{"formula": "HfTeSe", "sg": "C2/m, monoclinic", "case": "external pressure of 6 GPa", "xc": "rVV10", "volume [Å3/atom]": 25}
{"formula": "Sr₂ZnCd₃Al₂Si₂", "sg": "C2, monoclinic", "xc": "r2SCAN+D3(BJ)", "volume [Å3/atom]": 22}
{"formula": "Cd₄ZnSTe₄", "sg": "R3m, rhombohedral", "xc": "HSE", "volume [Å3/atom]": 32}
{"formula": "Si7C", "sg": "I-42m", "xc": "GGA-PBEsol", "volume [Å3/atom]": 17}
{"formula": "Ge₅S₄Te", "sg": "C2/m, monoclinic", "xc": "HSE", "volume [Å3/atom]": 21}
{"formula": "GaAl5N5As", "sg": "R3", "xc": "LDA", "volume [Å3/atom]": 12}
{"formula": "InGa₂Te₂Se", "sg": "Cm, monoclinic", "case": "ε_biax = +1.5% in the (001) plane", "xc": "r2SCAN+rVV10", "volume [Å3/atom]": 31}
{"formula": "Cu₂GaAlO₄", "sg": "P3̄m1, trigonal", "case": "external pressure of 12 GPa", "xc": "PET-OMAD-S (machine-learned potential)", "volume [Å3/atom]": 10}